Q: What does r2SCAN+rVV10 give for cadmium platinum bromide (Cd₂PtBr₈) in No. 12?
A: The formation energy per atom is -0.65 eV/atom.

Task: estimate the r2SCAN result for Ta₆Mo intermetallic in No. 139.
Answer: formation energy per atom -0.06 eV/atom

Task: estimate the r2SCAN+U result for SrLaMnFeO₆ in No. 8.
Answer: formation energy per atom -2.72 eV/atom

Q: What does r2SCAN+rVV10 give for barium gold antimonide (Ba₂Au₅Sb₃) in No. 72?
A: The formation energy per atom is -0.62 eV/atom.

Q: What does r2SCAN+rVV10 give for C4H10CdCl4F6N2 in C2/c?
A: The formation energy per atom is -1.01 eV/atom.

Task: estimate the r2SCAN+rVV10 result for lithium mercury gallium chloride (Li₂HgGa₂Cl₆) in No. 2.
Answer: formation energy per atom -1.38 eV/atom

Q: What does r2SCAN give for K4(H6TeO6)(P4O12)·2H2O in C2/c?
A: The formation energy per atom is -1.76 eV/atom.

Task: estimate the r2SCAN result for Na₅CmO₅ in No. 12.
Answer: formation energy per atom -1.92 eV/atom

Task: estimate the r2SCAN result for YGaAl₄ intermetallic in No. 71.
Answer: formation energy per atom -0.21 eV/atom

Q: What does r2SCAN give for MgNi₂Ga intermetallic in No. 123?
A: The formation energy per atom is -0.28 eV/atom.

Task: estimate the r2SCAN result for Ba₃Mg₇Pt₄ intermetallic in No. 12.
Answer: formation energy per atom -0.61 eV/atom

Q: What does r2SCAN give for TaMoB2 in Amm2?
A: The formation energy per atom is -0.71 eV/atom.

Q: What does r2SCAN+rVV10 give for rubidium erbium scandium sulfide (Rb₃ErSc₂S₆) in No. 12?
A: The formation energy per atom is -2.07 eV/atom.

Q: What does r2SCAN give for lithium copper telluride (Li₃CuTe₂) in No. 72?
A: The formation energy per atom is -0.86 eV/atom.

Q: What does r2SCAN give for Mn₄Zn₅ intermetallic in No. 139?
A: The formation energy per atom is -0.09 eV/atom.

Task: estimate the r2SCAN result for Nb₅WMn₄ intermetallic in No. 123.
Answer: formation energy per atom 0.05 eV/atom

Q: What does r2SCAN give for TiMnAu₆ intermetallic in No. 12?
A: The formation energy per atom is -0.27 eV/atom.

Task: estimate the r2SCAN result for Y₅Sc intermetallic in No. 38.
Answer: formation energy per atom 0.03 eV/atom

Task: estimate the r2SCAN result for Sc2ZrNi2 in P4/mbm.
Answer: formation energy per atom -0.33 eV/atom

Q: What does r2SCAN+rVV10 give for C₁₂H₁₄N₂O₄SZn in No. 2?
A: The formation energy per atom is -0.34 eV/atom.

Q: What does r2SCAN give for Ca2LaIr9 in R-3m?
A: The formation energy per atom is -0.42 eV/atom.

Task: estimate the r2SCAN+rVV10 result for La₄GeP₂ in No. 63.
Answer: formation energy per atom -1.34 eV/atom

Q: What does r2SCAN give for FePd₅Cu₆ intermetallic in No. 71?
A: The formation energy per atom is -0.08 eV/atom.

Task: estimate the r2SCAN+rVV10 result for Cs₃Hg₂Br₅Cl₂ in No. 139.
Answer: formation energy per atom -1.40 eV/atom